DFT results

Mg<sub>2</sub>Ag<sub>8</sub>Al (Immm, No. 71) by r2SCAN → average atomic basin volume of magnesium from Bader analysis 6.2 Å³, average atomic basin volume of silver from Bader analysis 21.6 Å³, average atomic basin volume of aluminum from Bader analysis 9.8 Å³
TiCo<sub>4</sub>Al<sub>3</sub> (I4/mmm, No. 139) by r2SCAN → average atomic basin volume of titanium from Bader analysis 8.9 Å³, average atomic basin volume of cobalt from Bader analysis 17.3 Å³, average atomic basin volume of aluminum from Bader analysis 5.6 Å³